First-principles data

Calculations on a (001) slab of ZnSnO₃ (No. 12) (6.0 Å thick) with optB88-vdW yield a valence band maximum below the vacuum level of 7.66 eV.
With HSE06@PBE, we obtain for a sheet of orpiment (As2S3) (P21/c) (1 layer) a theoretical direct band gap of 3.334 eV. When bulk As2S3 (phase not stated) is measured, the smallest direct gap is 2.8 eV (single crystal, absorption).
With LDA, we obtain for a (112̄0) slab of Au₂AgSn (No. 187) (4.2 Å thick) an avg. NN distance r_NN of 2.684 Å, a slab thickness between the outermost nuclei of 2.090 Å and a shortest interatomic distance of 2.665 Å.
Calculations on YMn₆Sn₆ (No. 191) with MACE-MPA-0 (machine-learned potential) yield a ΔH_f of -0.18 eV/atom.
Calculations on ScInGa₂O₆ (No. 146) with SevenNet-0 (machine-learned potential) yield a ΔH_f of -2.19 eV/atom.
Calculations on Sb(Ge) (site 3 of 3) in ordered Ge₀.₃₇₅Si₀.₆₂₅ (No. 160) (1/12 substitution) with PBE yield a lattice parameter a of 3.965 Å, a cell parameter along the c axis of 38.68 Å, an average distance from the dopant site to its 4 nearest neighbors of 2.607 Å and a change in average atomic volume of 1.225 %.
Calculations on cubic SnTe with PBEsol (remark: doubtful) yield a longitudinal acoustic velocity (polycrystalline average) of 3.698 km s⁻¹, a transverse wave speed c_T in a polycrystalline solid of 2.193 km s⁻¹ and an elastic Debye temperature θ_D of 230.3 K. As measured, SnTe (Fm-3m) has a longitudinal speed of sound of 3250 m/s, or 3.25 km/s (ultrasonic pulse echo), a transverse speed of sound of 1750 m/s (ultrasonic pulse echo) and a Debye temperature of 132 K (cubic).
Calculations on Nb(Ti) in TiTaC₂ (No. 123) (1/8 substitution) with r2SCAN yield a ΔE_sub of 0.87 eV.
With PBE, we obtain for Hf₃WO₈ (No. 1) (remark: doubtful: the cell and its end members may not have kept one structure) an energy of mixing ΔE_mix (reference states: HfO₂ and WO₂, both in space group P21/c) of 72.82 meV per atom.
With PBEsol, we obtain for Ba3SrSn4O8 (P1) an atomic volume of 18.9 Å³ per atom.
Calculations on a (100) film of TaGa3 (about 10 Å thick, with Pd for the outermost Ga) with PBE yield a work function φ of 4.63 eV.
With PBE, we obtain for a (001) slab of TaW₂ (No. 69) (13.6 Å thick) a surface energy γ of 3.18 J m⁻².
With PBE, we obtain for LaYTa2O8 (P2) a lattice parameter a of 5.246 Å, a b of 5.668 Å and a cell parameter along the c axis of 5.426 Å.
With r2SCAN, we obtain for Te substituting for Bi in CaCdBiF (P4/nmm) (1 in 8) a density of states within about 0.4 eV of the Fermi energy of 0.108 states/eV per atom.
Calculations on a (0001)-oriented film of La (~12 Å thick, outermost La replaced by Y) with PBEsol yield a density of states within about 0.2 eV of the Fermi energy of 1.877 states/eV per atom.
Calculations on In₂AlGaP₃As (No. 8) with PET-OMat-S (machine-learned potential) yield an ω_max(Γ) of the simulation cell of 409.4 cm-1 and an energy of mixing ΔE_mix (reference states: In₂Ga₂P₃As and In₂Al₂P₃As, both in space group Cm) of 2.161 meV per atom.
Calculations on a two-dimensional structure of orthorhombic WTe₂ (1 layer thick) with PBE+D3(BJ) yield a density of states within about 0.2 eV of the Fermi energy of 0.174 states/eV per atom.
With SevenNet-l3i5+D3(BJ) (machine-learned potential), we obtain for Ba2ScTaO6 (Amm2) a G_Hill of 77.14 GPa and an E_VRH of 192.5 GPa.
Calculations on WTiO₄ (No. 8) with PBEsol (remark: doubtful: the cell isn't fully relaxed) yield a density of states within about 0.4 eV of the Fermi energy of 0.224 states/eV per atom.
With r2SCAN, we obtain for a (010) slab of WGeSi (No. 42) (14.0 Å thick) (remark: doubtful: it includes the strain energy of another functional's geometry) a surface energy γ of 2.12 J m⁻².
Calculations on a (100) slab of α-CaH₂ (14.8 Å thick) with HSE06@PBE yield a conduction band minimum below the vacuum level of 1.66 eV.
Calculations on neutral V(S) in NbWS₂Se₂ (No. 187) (relative to the pure elements, supercell of 24 atoms) with LDA (remark: doubtful: it includes the strain energy of another functional's geometry) yield an E_form of 4.05 eV.
With r2SCAN, we obtain for a (101̄1) slab of ilmenite CdTiO₃ (17.4 Å thick) a conduction band minimum below the vacuum level of 3.22 eV.
Calculations on a neutral Cu interstitial in Zr2SeTe3 (P3m1) (24-atom cell) with PBE+D3(BJ) yield a density of states within about 0.4 eV of the Fermi energy of 0.343 states/eV per atom.